compound & space group & theory & result \\
\hline
GaTi4MgC2 & P-6m2, no. 187 & r2SCAN meta-GGA & ρ × λ (worst axis) 46.9 ×10⁻¹⁶ Ω m² \\
Sn2IrRhSr & P4/nmm, no. 129 & r2SCAN meta-GGA & ρ × λ (worst axis) 59.6 ×10⁻¹⁶ Ω m² \\
SrCaZn2 & P4/mmm & r2SCAN meta-GGA & ρ × λ (worst axis) 13.2 ×10⁻¹⁶ Ω m² \\
CrAu14Al & Amm2 & r2SCAN meta-GGA & ρ × λ (worst axis) 15.5 ×10⁻¹⁶ Ω m²; current spin polarization -8 % \\
CuPt3Mn & Cmcm, no. 63 & r2SCAN meta-GGA & ρ × λ (worst axis) 18.9 ×10⁻¹⁶ Ω m² \\
MgHfZrIn & P4/nmm & r2SCAN meta-GGA & ρ × λ (worst axis) 21.8 ×10⁻¹⁶ Ω m² \\
Au3Pd9La & C2/m, no. 12 & r2SCAN meta-GGA & ρ × λ (worst axis) 19.6 ×10⁻¹⁶ Ω m² \\
InNi2Ce2 & P4/mbm, no. 127 & r2SCAN meta-GGA & ρ × λ (worst axis) 17.8 ×10⁻¹⁶ Ω m² \\
Pt12Pd3Ru & P4/mmm, no. 123 & r2SCAN meta-GGA & ρ × λ (worst axis) 9.38 ×10⁻¹⁶ Ω m²; current spin polarization 17 % \\
SnAu2Sb & P4/mmm, no. 123 & r2SCAN meta-GGA & ρ × λ (worst axis) 8.33 ×10⁻¹⁶ Ω m² \\
Pt6MgY & P4/mmm, no. 123 & r2SCAN meta-GGA & ρ × λ (worst axis) 11.3 ×10⁻¹⁶ Ω m² \\
LaAgZn11 & C2/m & r2SCAN meta-GGA & ρ × λ (worst axis) 21.1 ×10⁻¹⁶ Ω m² \\
InLa3O3 & C2/m, no. 12 & r2SCAN meta-GGA & ρ × λ (worst axis) 779 ×10⁻¹⁶ Ω m² \\
BaYB2O6 & C2/c, no. 15 & r2SCAN meta-GGA & ρ × λ (worst axis) 262 ×10⁻¹⁶ Ω m²; current spin polarization -100 % \\
Ga2RhBa2 & C2/m, no. 12 & r2SCAN meta-GGA & ρ × λ (worst axis) 57.6 ×10⁻¹⁶ Ω m² \\
NiCa3Sr & Pmn21, no. 31 & r2SCAN+rVV10 & ρ × λ (worst axis) 46.8 ×10⁻¹⁶ Ω m² \\
MnMoNb2 & Pmma, no. 51 & r2SCAN meta-GGA & ρ × λ (worst axis) 52.9 ×10⁻¹⁶ Ω m² \\
Ga2CuPd4Y & R-3m, no. 166 & r2SCAN meta-GGA & ρ × λ (worst axis) 15.4 ×10⁻¹⁶ Ω m² \\
CoAuGe2 & R-3m & r2SCAN meta-GGA & ρ × λ (worst axis) 145 ×10⁻¹⁶ Ω m² \\
PtSbSe4 & C2/m, no. 12 & r2SCAN+rVV10 & ρ × λ (worst axis) 37.5 ×10⁻¹⁶ Ω m² \\
ZrCoGa & P-62m & r2SCAN meta-GGA & ρ × λ (worst axis) 27.9 ×10⁻¹⁶ Ω m²; current spin polarization 9 % \\
Sc2Ir2Zn & C2/c & r2SCAN meta-GGA & ρ × λ (worst axis) 36.2 ×10⁻¹⁶ Ω m² \\
PdCaAs2 & Cmcm, no. 63 & r2SCAN meta-GGA & ρ × λ (worst axis) 38.9 ×10⁻¹⁶ Ω m² \\
ZrScGe & P4/nmm, no. 129 & r2SCAN meta-GGA & ρ × λ (worst axis) 41.7 ×10⁻¹⁶ Ω m² \\
BiAu3Ba4 & I4/mmm, no. 139 & r2SCAN meta-GGA & ρ × λ (worst axis) 36.6 ×10⁻¹⁶ Ω m² \\
Sn3PtPd4Sr2 & P-4m2, no. 115 & r2SCAN meta-GGA & ρ × λ (worst axis) 23.2 ×10⁻¹⁶ Ω m² \\
Al3MgCa & I-4m2, no. 119 & r2SCAN meta-GGA & ρ × λ (worst axis) 46.0 ×10⁻¹⁶ Ω m² \\
Zn2Pt2Ca3As4 & P-3m1, no. 164 & r2SCAN meta-GGA & ρ × λ (worst axis) 889 ×10⁻¹⁶ Ω m² \\
SrRh6SiSb3 & P-6m2 & r2SCAN meta-GGA & ρ × λ (worst axis) 28.2 ×10⁻¹⁶ Ω m² \\
Hf4IrPd & P4/mcc & r2SCAN meta-GGA & ρ × λ (worst axis) 23.5 ×10⁻¹⁶ Ω m² \\
BiPt9Zr2 & P4/mmm, no. 123 & r2SCAN meta-GGA & ρ × λ (worst axis) 72.6 ×10⁻¹⁶ Ω m² \\
Pt2YB & P6222, no. 180 & r2SCAN meta-GGA & ρ × λ (worst axis) 80.8 ×10⁻¹⁶ Ω m² \\